First-principles data

| Crystal | Space group | Case | experimental value | Method | Remark | Result |
|---|---|---|---|---|---|---|
| Ag₆GaMg₃ | #11 | - | - | r2SCAN | - | volume 17.5 Å³ per atom |
| rutile TiO2 | P42/mnm | - | density = 4.23 g/cm³ (rutile, from specific gravity), cohesive energy = 6.5805 eV per atom (rutile, 0 K) | r²SCAN+rVV10 | - | density 4.28 g/cm³; energy above competing phases 9 meV/atom; cohesive energy 6.91 eV/atom |
| LiAlTe2 | I-42d | - | - | r²SCAN+rVV10 | another defect is cheaper | energy of the cheapest swap of two unlike atoms 1.33 eV |
| C15 yttrium dialuminide | - | - | density = 3.933 g/cm³ (X-ray density) | r2SCAN | - | density 3.92 g/cm³; energy above competing phases -93 meV/atom; cohesive energy 4.35 eV/atom; states at Fermi level 0.60 per eV per atom |
| Sc4ZrO | C2/c | (100) surface | - | r²SCAN+rVV10 | - | surface energy 1.57 J/m² |
| Ag₁₆Ge₈Hg₇PdS₃₂ | #1 | - | - | r²SCANh | - | computed band gap 0.98 eV |
| Se₂TeY₂ | #62 | - | - | the study of doping limits (r²SCAN+rVV10, against HSE06's band edges) | - | p-type doping limit above the valence-band top 0.11 eV; n-type doping limit below the conduction-band bottom -1.118 eV |
| Nd₆RhTe₅ | #12 | - | - | r2SCAN | 4f moments left out; the magnetic order is undecided | net moment 0.09 μB per atom |
| yttrium fluoride carbonate | #190 | - | - | HSE06 | - | computed least direct gap 6.70 eV; computed band gap with spin-orbit coupling 6.68 eV; density 4.43 g/cm³; energy above competing phases 3 meV/atom |
| Bi₃O₂₈SbY₁₂(101) surface | #12 | - | - | r2SCAN | - | surface energy 0.94 J/m² |
| Hg₃Rb₂Te₄ | #60 | - | - | r²SCAN+rVV10 | - | net moment 0.00 μB per atom |
| CaHg₈Mg₇O₁₆ | #12 | - | - | PBEsol | - | net moment 0.00 μB per atom |
| AlFeSc | #38 | - | - | r2SCAN | 35% if the elements aren't told apart | share of the equilibrium shape on its main form of face 25 % |
| BaCuLaS₃ | #62 | - | - | HSE06 | - | computed least direct gap 1.92 eV; computed band gap with spin-orbit coupling 1.92 eV |
| CsCl-type MoTa(110) surface | - | - | - | r²SCAN+rVV10 | - | work function 4.77 eV |
| NaMnVO4 | Pnma | - | - | r²SCAN+U | - | density 3.70 g/cm³; energy above competing phases -14 meV/atom |
| wurtzite aluminium nitride | - | vanadium-for-Al substitution | - | r²SCAN, against HSE06's band edges | - | defect's donor level, below the conduction-band bottom 2.97 eV; defect's acceptor level, above the valence-band top 4.82 eV; defect's deepest level, from the nearer band edge 2.63 eV |
| SnTaTi₂ | #63 | - | - | r2SCAN | - | elongation of the equilibrium shape 1.14; flatness of the equilibrium shape 1.1; share of the equilibrium shape on its main form of face 34 %; mean surface energy of the equilibrium shape 1.86 J/m²; formation energy of a 5 nm particle -0.033 eV per atom; sphericity of the equilibrium shape 0.94 |
| Mg₁₇O₂₇RuZn₉ | #160 | - | - | r2SCAN | - | volume 9.5 Å³ per atom |
| silicon(IV) oxide(100) surface | #122 | - | SiO2 (amorphous): mean surface energy = 0.27 J/m² (surface enthalpy) | r²SCAN+rVV10 | - | surface energy 1.48 J/m² |
| monoclinic Li2ZrO3 | C2/c | - | formation enthalpy = -1757.3 kJ/mol (298 K) | HSE06 | - | energy of formation -2.84 eV per atom |
| HoGa2 | P6/mmm | (10-11) surface | - | RPBE | on (10−11), C next to Ga, O to Ho | barrier to splitting adsorbed CO2 in RPBE 0.82 eV |
| In₂O₇V₂ | #62 | - | - | r²SCAN+U | - | energy of formation -2.18 eV per atom |
| Al₁₆Hf₆Rh₇ | #225 | - | - | PBEsol | - | energy of formation -0.80 eV per atom |